We ran HSE06 on the (110) face of Mg4ZrZn5 (No. 123) (t_film = 6.8 Å) and found that its work function is 3.95 eV.
When the point defect Vac_{Cd} (q = 0) (site 1 of 3) in ordered CdS0.6Se0.4 (No. 5) (30-atom host supercell) is calculated with RS-DDH, the theoretical widest gap near the Fermi level is 2.028 eV and the theoretical gap between filled and empty levels is 2.028 eV.
We ran GGA-PBEsol on K-site Rb in potassium metathioborate (R-3c) (1 in 6) and found that its substitution energy is 0.00 eV.
We ran GGA-PBEsol on the (001) face of K2SCl6 (No. 12) (t_film = 11.1 Å) and found that its theoretical band gap is 2.17 eV.
We ran vdW-DF-cx on Y2OBr2 (No. 12) (remark: doubtful: it includes the strain energy of another functional's geometry) and found that its energy of formation is -2.66 eV per atom.
When HfRhPtIn (No. 119) is calculated with GGA-PBEsol, the elastic constant C13 is 169.6 GPa, the elastic constant C33 is 286.7 GPa, the elastic constant C44 is 83.38 GPa, the Poisson's ratio (Hill average) is 0.346, the longitudinal speed of sound in a polycrystal is 4.379 km/s and the transverse speed of sound in a polycrystal is 2.125 km/s.
We ran PET-OMat-S (machine-learned potential) on the (110) face of Ti5Ru4Ga (No. 123) (t_film = 8.7 Å) and found that its surface energy is 2.14 J/m².
We ran SevenNet-l3i5 (machine-learned potential) on a neutral Al-on-In antisite (site 1 of 2) in ScIn2Al3N6 (Cm) (36-atom cell, from the pure elements) and found that its defect formation energy is -2.98 eV.
When the (101) face of La4RhPd (No. 124) (t_film = 4.7 Å) is calculated with HSEsol (remark: doubtful: it includes the strain energy of another functional's geometry), the surface energy is 0.76 J/m².
When PtCu (No. 26) is calculated with GGA-PBEsol, the theoretical band gap is 0.00 eV.
We ran HSE06 on V substituting for W in WP2 (C2/m) (25% V) and found that its density of states within about 0.4 eV of the Fermi level is 0.306 states/eV per atom.
We ran r²SCAN+SOC on the (100) face of PtSi (No. 140) (t_film = 8.2 Å) (remark: doubtful: it includes the strain energy of another functional's geometry) and found that its surface energy is 1.29 J/m².